ThRhGa [P-62m, hexagonal] by r2SCAN -> reflectance (450 nm) 49 %, reflectance (550 nm) 50 %, reflectance (633 nm) 53 %, reflectance (650 nm) 54 %
SrMnGe₃ [P6₃/mmc, hexagonal] by r2SCAN -> reflectance (450 nm) 54 %, reflectance (550 nm) 57 %, reflectance (633 nm) 55 %, reflectance (650 nm) 56 %
LaYRh₂ [P4/mmm, tetragonal] by r2SCAN -> reflectance (450 nm) 45 %, reflectance (550 nm) 44 %, reflectance (633 nm) 51 %, reflectance (650 nm) 53 %
NiSb₂ [Pnnm, orthorhombic] by r2SCAN -> reflectance (450 nm) 63 %, reflectance (550 nm) 64 %, reflectance (633 nm) 62 %, reflectance (650 nm) 62 %
NbRh3Zn2 [P4/mmm] by r2SCAN -> reflectance (450 nm) 51 %, reflectance (550 nm) 50 %, reflectance (633 nm) 50 %, reflectance (650 nm) 50 %
Li₁₂Mg₃Si₄ [I-43d, cubic] by r2SCAN -> reflectance (450 nm) 48 %, reflectance (550 nm) 52 %, reflectance (633 nm) 52 %, reflectance (650 nm) 50 %
Y₂Ni₂Ge [C2/c, monoclinic] by r2SCAN -> reflectance (450 nm) 49 %, reflectance (550 nm) 49 %, reflectance (633 nm) 54 %, reflectance (650 nm) 55 %
Ca₂Zn₂Al₃ [C2/m, monoclinic] by r2SCAN -> reflectance (450 nm) 61 %, reflectance (550 nm) 62 %, reflectance (633 nm) 62 %, reflectance (650 nm) 62 %
TiFe₂B₄ [Immm, orthorhombic] by r2SCAN -> reflectance (450 nm) 46 %, reflectance (550 nm) 54 %, reflectance (633 nm) 53 %, reflectance (650 nm) 53 %
CeIrAlH₂ [P6₃/mmc, hexagonal] by r2SCAN -> reflectance (450 nm) 26 %, reflectance (550 nm) 39 %, reflectance (633 nm) 46 %, reflectance (650 nm) 46 %
Ti₂PtIn [P4/mmm, tetragonal] by r2SCAN -> reflectance (450 nm) 47 %, reflectance (550 nm) 48 %, reflectance (633 nm) 50 %, reflectance (650 nm) 51 %
Ta2NbGa [P4/mmm] by r2SCAN -> reflectance (450 nm) 56 %, reflectance (550 nm) 58 %, reflectance (633 nm) 61 %, reflectance (650 nm) 61 %
HoCu3Mn4O12 [Im-3] by r2SCAN+U -> reflectance (450 nm) 28 %, reflectance (550 nm) 22 %, reflectance (633 nm) 24 %, reflectance (650 nm) 25 %
Ta₆RhIr [Pm-3, cubic] by r2SCAN -> reflectance (450 nm) 67 %, reflectance (550 nm) 63 %, reflectance (633 nm) 63 %, reflectance (650 nm) 63 %
SrLaAuZn [P4mm] by r2SCAN -> reflectance (450 nm) 51 %, reflectance (550 nm) 64 %, reflectance (633 nm) 63 %, reflectance (650 nm) 64 %
Ti₃Nb₃Ge₂Si [P-62m, hexagonal] by r2SCAN -> reflectance (450 nm) 41 %, reflectance (550 nm) 61 %, reflectance (633 nm) 64 %, reflectance (650 nm) 64 %
Nd₃B₂N₄ [Immm, orthorhombic] by r2SCAN -> reflectance (450 nm) 24 %, reflectance (550 nm) 21 %, reflectance (633 nm) 22 %, reflectance (650 nm) 21 %
SrScMg₂ [P4/mmm, tetragonal] by r2SCAN -> reflectance (450 nm) 54 %, reflectance (550 nm) 50 %, reflectance (633 nm) 50 %, reflectance (650 nm) 51 %
YAuZn4 [Cmcm] by r2SCAN -> reflectance (450 nm) 58 %, reflectance (550 nm) 64 %, reflectance (633 nm) 70 %, reflectance (650 nm) 72 %
Pd₅AuP [P4/mmm, tetragonal] by r2SCAN -> reflectance (450 nm) 51 %, reflectance (550 nm) 55 %, reflectance (633 nm) 58 %, reflectance (650 nm) 58 %
TaCoAu [I4mm, tetragonal] by r2SCAN -> reflectance (450 nm) 57 %, reflectance (550 nm) 56 %, reflectance (633 nm) 55 %, reflectance (650 nm) 54 %
TiNi3Zn2 [P4/mmm] by r2SCAN -> reflectance (450 nm) 48 %, reflectance (550 nm) 52 %, reflectance (633 nm) 59 %, reflectance (650 nm) 61 %
Ca₂NiPd₃Sb₄ [P-4m2, tetragonal] by r2SCAN -> reflectance (450 nm) 37 %, reflectance (550 nm) 38 %, reflectance (633 nm) 55 %, reflectance (650 nm) 57 %
SrTiRhP₂ [I-4m2, tetragonal] by r2SCAN -> reflectance (450 nm) 39 %, reflectance (550 nm) 42 %, reflectance (633 nm) 35 %, reflectance (650 nm) 33 %